Calculated properties

BaSrPt2Sn4 [Amm2]
functional: r2SCAN
E_form: -0.8 eV per atom

Sc2NiIr3Si4 [P-4m2]
functional: r2SCAN
E_form: -1.0 eV per atom

TiZnSb [P4/nmm]
functional: r2SCAN
E_form: -0.4 eV per atom

NaPaCl14 [P1]
functional: r2SCAN+rVV10
E_form: -1.2 eV per atom